DFT results

| Crystal | System | Functional | Remark | Result |
|---|---|---|---|---|
| amorphous InZnO_x (In/Zn = 2/1) | O atom (bonded to 1 In and 2 Zn; to 2 In and 2 Zn without the defect; 2.91 Å from the defect) at an O vacancy (charge +2; the missing O was bonded to 3 In; nearest metals In at 2.0 Å, In at 2.3 Å, Zn at 3.3 Å, In at 3.3 Å and In at 3.6 Å) | LAK on r2SCAN geometries | such values missed their lab check; a learned potential made the glass; the structure isn't a minimum in HSE06; includes a lasting rearrangement of the glass | NQCC C_Q for ¹⁷O 4.10 MHz |
| a-In–Ga–Zn–O with cation ratio In:Ga:Zn = 2:1:3 | O atom (bonded to 1 In, 1 Ga and 2 Zn; 3.03 Å from the defect) at an O vacancy with one H 2.2 Å away (charge -1; as H on metal; the missing O was bonded to 1 Ga and 2 Zn; the metals nearest to the vacant site are In at 1.6 Å, In at 1.8 Å, Ga at 2.5 Å, Zn at 2.6 Å and Zn at 3.2 Å) | HSE06 on r2SCAN geometries | such values missed their lab check; a learned potential made the glass; the structure isn't a minimum in HSE06; metals trap two of the electrons, and in HSE06 such forms are almost never as stable as charge +1; includes a lasting rearrangement of the glass | NQCC C_Q for ¹⁷O 2.75 MHz |
| a-In–Ga–Zn–O with cation ratio In:Ga:Zn = 3:2:1 | O atom (bonded to 4 In at 2.14 to 2.27 Å), defect-free, melt-quenched sample 5 | r2SCAN with semicore states | such values missed their lab check; a learned potential made the glass | NQCC C_Q for ¹⁷O -1.38 MHz |
| a-In–Ga–Zn–O with cation ratio In:Ga:Zn = 1:4:1 | O atom (bonded to 3 Ga; 3.02 Å from the defect) at an O vacancy holding one H (charge -1; as H on metal; the missing O was bonded to 3 Ga; nearest metals Ga at 1.5 Å, Ga at 2.1 Å, Ga at 2.4 Å, Ga at 3.7 Å and Ga at 3.8 Å) | LAK on r2SCAN geometries | such values missed their lab check; a learned potential made the glass; metals trap two of the electrons, and in HSE06 such forms are almost never as stable as charge +1 | NQCC C_Q for ¹⁷O 5.63 MHz |
| a-In–Ga–Zn–O with cation ratio In:Ga:Zn = 1:2:1 | O atom (bonded to 2 Ga and 1 Zn; to 3 Ga and 1 Zn without the defect; 3.47 Å from the defect) at an O vacancy with one H 3.3 Å away (charge -1; as H on metal; the missing O was bonded to 2 Ga and 1 Zn; the metals nearest to the vacant site are In at 1.5 Å, Ga at 1.8 Å, Zn at 2.1 Å, In at 3.2 Å and Ga at 3.3 Å) | HSE06 on r2SCAN geometries | such values missed their lab check; a learned potential made the glass; metals trap two of the electrons, and in HSE06 such forms are almost never as stable as charge +1 | NQCC C_Q for ¹⁷O 4.05 MHz |
| amorphous Ga-Zn oxide (Ga:Zn = 5:1) | O atom (bonded to 3 Ga at 1.85 to 2.06 Å) (the higher in coupling of 2 such), defect-free, quenched sample 6 | LAK on r2SCAN geometries | such values missed their lab check; a learned potential made the glass | NQCC C_Q for ¹⁷O 5.62 MHz |
| amorphous InGaO_x (In/Ga = 2/1) | O atom (bonded to 1 In and 2 Ga at 1.80 to 2.16 Å), defect-free, melt-quenched sample 5 | LAK on r2SCAN geometries | such values missed their lab check; a learned potential made the glass | NQCC C_Q for ¹⁷O 4.82 MHz |
| amorphous In-Ga oxide (In:Ga = 1:1) | O atom (bonded to 2 In and 2 Ga; 3.67 Å from the defect) at an O vacancy (charge 0; the missing O was bonded to 2 In and 2 Ga; nearest metals Ga at 1.3 Å, In at 1.9 Å, In at 2.2 Å, Ga at 2.6 Å and Ga at 3.6 Å) | LAK on r2SCAN geometries | such values missed their lab check; a learned potential made the glass | NQCC C_Q for ¹⁷O -2.33 MHz |
| amorphous InGaO_x (In/Ga = 1/5) | O atom (bonded to 3 Ga; 2.63 Å from the defect) at interstitial H (charge -1; as H on metal; nearest metals Ga at 1.6 Å, Ga at 2.1 Å, In at 2.9 Å, Ga at 3.0 Å and Ga at 3.0 Å) | HSE06 on r2SCAN geometries | such values missed their lab check; a learned potential made the glass; usually not the lowest form at this charge | NQCC C_Q for ¹⁷O 5.77 MHz |
| amorphous InGaO_x (In/Ga = 1/2) | O atom (bonded to 1 In and 2 Ga; 3.45 Å from the defect) at interstitial H (charge -1; as a hydroxyl; nearest metals Ga at 2.4 Å, Ga at 2.5 Å, Ga at 2.6 Å, Ga at 2.6 Å and In at 2.8 Å) | LAK on r2SCAN geometries | such values missed their lab check; a learned potential made the glass; metals trap two of the electrons, and in HSE06 such forms are almost never as stable as charge +1; includes a lasting rearrangement of the glass | NQCC C_Q for ¹⁷O 4.30 MHz |
| amorphous In-Ga-Zn oxide (In:Ga:Zn = 1:1:2) | O atom (bonded to 1 Ga and 2 Zn; 2.99 Å from the defect) at an O vacancy with one H 2.2 Å away (charge -1; as H on metal; the missing O was bonded to 2 Ga and 1 Zn; the metals nearest to the vacant site are Ga at 1.6 Å, Zn at 1.7 Å, Ga at 2.7 Å, Zn at 3.1 Å and Zn at 3.2 Å) | DFT-r2SCAN | such values missed their lab check; a learned potential made the glass; metals trap two of the electrons, and in HSE06 such forms are almost never as stable as charge +1; includes a lasting rearrangement of the glass | NQCC C_Q for ¹⁷O 4.82 MHz; quadrupole asymmetry parameter η 0.31 |
| amorphous InZnO_x (In/Zn = 5/1) | O atom (bonded to 3 In and 1 Zn; 3.39 Å from the defect) at an O vacancy (charge 0; the missing O was bonded to 3 In; nearest metals In at 1.6 Å, In at 1.7 Å, In at 2.0 Å and In at 3.8 Å) | DFT-r2SCAN | such values missed their lab check; a learned potential made the glass; the sign means little, as η is near 1 | NQCC C_Q for ¹⁷O 2.67 MHz; quadrupole asymmetry parameter η 0.91 |
| a-In–Ga–Zn–O with cation ratio In:Ga:Zn = 2:3:1 | O atom (bonded to 2 Ga and 1 Zn; to 3 Ga without the defect; 2.34 Å from the defect) at an O vacancy (charge +2; the missing O was bonded to 2 In, 1 Ga and 1 Zn; nearest metals In at 2.0 Å, Zn at 2.0 Å, In at 2.4 Å, Ga at 2.6 Å and Ga at 3.6 Å) | HSE06 on r2SCAN geometries | such values missed their lab check; a learned potential made the glass | NQCC C_Q for ¹⁷O 4.10 MHz |
| amorphous GaZnO_x (Ga/Zn = 2/1) | O atom (bonded to 3 Ga; 2.47 Å from the defect) at an O vacancy (charge 0; the missing O was bonded to 2 Ga and 2 Zn; nearest metals Zn at 1.6 Å, Zn at 1.6 Å, Ga at 1.9 Å, Ga at 2.5 Å and Ga at 3.5 Å) | LAK on r2SCAN geometries | such values missed their lab check; a learned potential made the glass | NQCC C_Q for ¹⁷O 3.91 MHz |
| Ga₂O₃ in the amorphous state | O atom (bonded to 3 Ga; 2.86 Å from the defect) at an O vacancy (charge 0; the missing O was bonded to 3 Ga; nearest metals Ga at 1.6 Å, Ga at 1.6 Å, Ga at 2.7 Å, Ga at 3.1 Å and Ga at 3.6 Å) | HSE06 on r2SCAN geometries | such values missed their lab check; a learned potential made the glass | NQCC C_Q for ¹⁷O 6.28 MHz |
| amorphous InZnO_x (In/Zn = 1/3) | O atom (bonded to 2 In and 2 Zn; 3.87 Å from the defect) at an O vacancy (charge 0; the missing O was bonded to 1 In and 3 Zn; nearest metals Zn at 1.8 Å, Zn at 1.9 Å, In at 2.2 Å, Zn at 2.8 Å and Zn at 3.4 Å) | LAK on r2SCAN geometries | such values missed their lab check; a learned potential made the glass | NQCC C_Q for ¹⁷O 1.30 MHz |